Computed values

According to DFT (PBEsol), a rhombohedral Ba2NiP(11-20) slab in R3m, No. 160 (8.2 Å thick) has a mean distance to the nearest neighbour of 2.616 Å, a distance between the film's outermost nuclei of 6.608 Å and a shortest distance between two atoms of 2.231 Å.
At the DFT (r2SCAN) level, a tetragonal Ti2NbPd(110) slab in P4/mmm, No. 123 (6.7 Å thick) shows a mean distance to the nearest neighbour of 2.686 Å, a distance between the film's outermost nuclei of 4.577 Å and a shortest distance between two atoms of 2.662 Å.
At the DFT (PBEsol) level, an orthorhombic Zr2VCN2(010) slab in Imm2, No. 44 (4.5 Å thick) shows a mean distance to the nearest neighbour of 2.102 Å, a distance between the film's outermost nuclei of 2.427 Å and a shortest distance between two atoms of 1.992 Å.
According to DFT (PBEsol), a (110)-oriented film of GdPdBi (thickness of about 12 Å, with substitution of the outermost Gd by Ce) has a mean distance to the nearest neighbour of 2.828 Å, a height between the outermost atoms of 9.666 Å and a distance from a replaced site to the nearest atom of the rest of the film of 2.850 Å.
According to DFT (r2SCAN), the (11-20) surface of CsRhSe2 in R3m (3.9 Å film) has a mean distance to the nearest neighbour of 2.696 Å, a distance between the film's outermost nuclei of 3.405 Å and a shortest distance between two atoms of 2.391 Å.
According to DFT (PBEsol), the (11-20) surface of UPt2Sn in P63/mmc (10.3 Å film) has a mean distance to the nearest neighbour of 2.682 Å, a distance between the film's outermost nuclei of 8.540 Å and a shortest distance between two atoms of 2.607 Å.
According to DFT (r2SCAN), a monoclinic Zr4ZnIn(110) slab in C2/m, No. 12 (3.6 Å thick) has a mean distance to the nearest neighbour of 2.896 Å, a distance between the film's outermost nuclei of 2.216 Å and a shortest distance between two atoms of 2.793 Å.
According to DFT (PBEsol), a (010)-oriented film of Ta3Al (~10 Å thick, indexed on the ordered crystal's axes, outermost Al replaced by In) has a mean distance to the nearest neighbour of 2.756 Å, a height between the outermost atoms of 8.309 Å and a distance from a replaced site to the nearest atom of the rest of the film of 2.884 Å.
According to DFT (r2SCAN), the (11-20) surface of La4InGa3 in R-3m (8.0 Å film) has a mean distance to the nearest neighbour of 3.212 Å and a shortest distance between two atoms of 3.174 Å.
According to hybrid DFT (HSE06), a γ-manganese selenide(10-10) slab (3.6 Å thick) (remark: not the ground state) has a mean distance to the nearest neighbour of 2.490 Å, a distance between the film's outermost nuclei of 1.702 Å and a shortest distance between two atoms of 2.490 Å.
According to hybrid DFT (HSE06), a monoclinic MgCd3S3Se(010) slab in Cm, No. 8 (8.3 Å thick) has a mean distance to the nearest neighbour of 2.467 Å, a distance between the film's outermost nuclei of 6.948 Å and a shortest distance between two atoms of 2.380 Å.
According to DFT (r2SCAN), the (11-20) surface of ZrNbCGe in P-3m1 (4.9 Å film) has a mean distance to the nearest neighbour of 2.276 Å, a distance between the film's outermost nuclei of 3.374 Å and a shortest distance between two atoms of 2.079 Å.